Calculated properties

Calculations on RbCs2H3 [P-3m1, no. 164] (element: H) with r2SCAN, harmonic yield a lowest optical phonon at Γ (negative if imaginary) by r2SCAN of 35 cm⁻¹, a highest phonon at Γ without the LO shift by r2SCAN of 724 cm⁻¹, a lowest phonon among the waves that double the cell (negative if imaginary) by r2SCAN of 22 cm⁻¹, a most imaginary phonon (negative, or 0 if there is none) by r2SCAN of 0 cm⁻¹, a top of the phonon spectrum by r2SCAN of 727 cm⁻¹ and a mean phonon frequency by r2SCAN of 289 cm⁻¹.
Calculations on GaPtMn [F-43m, no. 216] with DFT (r2SCAN) yield a net moment of 0.00 μB/atom. Experimentally, GaPtMn (F-43m) has a saturation moment per atom of 1.06 μB (C1_b half-Heusler).
Calculations on LaTiAsO6 [P6322] with r2SCAN+U yield a volume of 12.7 Å³/atom.
With Boltzmann equation in r2SCAN, we obtain for SnGe2O6 [P-31m, no. 162] (temperature: 300) a mean lattice thermal conductivity at 300 K by the Boltzmann equation in r2SCAN of 30.89 W/(m K), a lattice thermal conductivity in r2SCAN at 300 K in the worst direction of 30.5 W/(m K), a ratio of the best direction's lattice thermal conductivity to the worst's at 300 K by the Boltzmann equation in r2SCAN of 1.04, a mean width of the phonons, as a share of their frequency, at 300 K by the Boltzmann equation in r2SCAN of 0.83 % and a share of the lattice thermal conductivity that is tunnelling between modes at 300 K by the Boltzmann equation in r2SCAN of 1.09 %.